First-principles data

GGA-PBE predicts that InGaAlN3 [P3m1] (biaxially strained by +2.25% in the (0001) plane, cell otherwise fixed) has an effective mass of electrons of 0.13 m_e.
GGA-PBEsol gives RuCrCoSi [F-43m] a D_calc of 8.482 g cm⁻³, an average nearest-neighbour interatomic distance of 2.481 Å, a unit-cell edge length a of 5.729 Å and a mean distance between the chromium site and the 8 closest atoms of 2.481 Å.
PET-OMat-S (machine-learned potential) predicts that WFeB8 [C2/m] (remark: without LO-TO splitting) has an ω_max(Γ) of 887 cm^-1.
DFT-LDA gives ordered Ga0.25Al0.75Sb [P-4m2] a cell volume per atom of 28.6 A^3/atom.
r²SCAN gives LuScTa2O8 [P2] (remark: doubtful: it includes the strain energy of another functional's geometry) an E_form of -3.49 eV/atom.
PET-MAD-S 1.6 (machine-learned potential) gives Mg2CdZnSe4 [Pm] (+1% uniaxial strain parallel to [100]) (remark: without LO-TO splitting) an ω_max(Γ) of 295 cm^-1.
SevenNet-0 (machine-learned potential) predicts that ordered Ta0.5Nb0.5C [P-6] (-1.5% (0001) biaxial strain) has an elastic strain energy of 7.147 meV per atom and a ⟨σ∥⟩ (tension positive) of -6.211 GPa.
SevenNet-l3i5 (machine-learned potential) gives K4ZnHgCl8 [Pm] a cell volume per atom of 32.4 A^3/atom.
PBEsol+SOC gives Mg4As2S [P-6m2] a directional harmonic mean hole mass ⟨1/mh*⟩⁻¹ of 0.486 m_e.
MACE-MPA-0 (machine-learned potential) gives HgGeSb2 [R3m] (ε = +1.6% along [0001], all other strain components zero) an elastic strain energy of 1.414 meV per atom and a σ (uniaxial, tension positive) of 0.844 GPa.
GGA-PBEsol predicts that ordered Ga0.5Al0.5P [Cm] (-1.2% uniaxial strain parallel to [010]) has an effective mass of electrons of 0.33 m_e.
GGA-PBEsol gives ordered InP0.5Sb0.5 [P3m1] (+1% (11-20) biaxial strain) a cell volume per atom of 30.2 A^3/atom.